Computed values

r²SCAN+rVV10 predicts that monoclinic C$_{5}$H$_{6}$ClN$_{3}$ (P2$_{1}$/c) has an energy of formation of 0.0 eV per atom.
HSE06 hybrid DFT gives OsSe2 (C2/m) a calculated band gap of 1.1 eV.
r2SCAN meta-GGA predicts that monoclinic PtCa$_{2}$Si$_{2}$ (C2/m) has a states at Fermi level with spin-orbit coupling of 0.40 per eV per atom and a cohesive energy with spin-orbit coupling of 4.50 eV/atom.
r2SCAN meta-GGA gives monoclinic LaIO$_{5}$ (C2/c) a volume of 15 Å³ per atom.
r2SCAN meta-GGA predicts that monoclinic Y$_{6}$BS$_{5}$ (C2/m) has a colour CIELAB (L*) of 59, a colour CIELAB (a*) of 7, a colour CIELAB (b*) of 14 and a colour CIELAB (C*) of 15.
r2SCAN meta-GGA predicts that Hf2ZrIn (I4/mmm) has a shear modulus of 59.0 GPa, a Young's modulus of 149 GPa, a Poisson ratio of 0.26, a density of 10.6 g/cm³, a hydrostatic bulk modulus of 104 GPa and a universal anisotropy index of 0.65.
r²SCAN+rVV10 gives C6H8N2O6 (P-1) an energy above hull of 162 meV/atom, a cohesive energy of 4.82 eV/atom and a density of 1.72 g/cm³.
r²SCAN+rVV10 gives orthorhombic HgPrCsSe$_{3}$ (Cmcm) a bulk over shear modulus of 1.59, a longitudinal sound speed of 2.80 km/s, a transverse sound speed of 1.64 km/s, a mean sound speed of 1.81 km/s, a Debye temperature of 169 K and a minimum lattice thermal conductivity of 0.33 W/(m K).
r2SCAN meta-GGA predicts that orthorhombic AlZn$_{2}$Sr (Pnma) has a quadrupole coupling size (Al) of 4.44 MHz and a highest NQR line (Al) of 1.18 MHz.
r²SCAN+U+rVV10 predicts that Rb<sub>2</sub>KMn<sub>3</sub>Br<sub>9</sub> (R-3m, No. 166) has a mean electron mass of 1.40 electron masses.
r2SCAN meta-GGA gives hexagonal Zr$_{6}$SiTe$_{2}$ (P$\bar{6}$2m) a field gradient Vzz (Si) of -3.27 ×10²¹ V/m², a field gradient's asymmetry (Si) of 0.00, a field gradient Vzz (Te) of -1.01 ×10²¹ V/m² and a field gradient's asymmetry (Te) of 0.00.
r²SCAN+rVV10 predicts that triclinic C$_{12}$H$_{12}$BF$_{2}$N$_{3}$O (P$\bar{1}$) has a bulk over shear modulus of 2.27, a longitudinal sound speed of 3.76 km/s, a transverse sound speed of 1.98 km/s, a mean sound speed of 2.21 km/s, a Debye temperature of 317 K and a minimum lattice thermal conductivity of 0.99 W/(m K).
r2SCAN meta-GGA gives trigonal NaTb(SO$_{4}$)$_{2}$·H$_{2}$O (P3$_{1}$21) an electrons per atom (filled shells, O 2p) of 4.9 and a band centre from the valence band top (filled shells, O 2p) of -2.75 eV.
r2SCAN meta-GGA predicts that YPt2Ag (I4/mmm) has a field gradient Vzz (Y) of -5.77 ×10²¹ V/m², a field gradient's asymmetry (Y) of 0.00, a field gradient Vzz (Ag) of -11.7 ×10²¹ V/m² and a field gradient's asymmetry (Ag) of 0.00.
r2SCAN meta-GGA gives tetragonal Cu$_{2}$Pt$_{5}$Zr (I4/mmm) (remark: metallic, and in good metals electrons carry most of the heat) a bulk over shear modulus of 2.79, a longitudinal sound speed of 4.46 km/s, a transverse sound speed of 2.20 km/s, a mean sound speed of 2.46 km/s, a Debye temperature of 298 K and a minimum lattice thermal conductivity of 0.81 W/(m K).
r²SCAN + SOC predicts that orthorhombic GaLaSe$_{2}$ (Pmc2$_{1}$) has a valence spin splitting of 2 meV, a valence spin splitting coefficient α of 0.08 eV Å and a conduction spin splitting of 23 meV.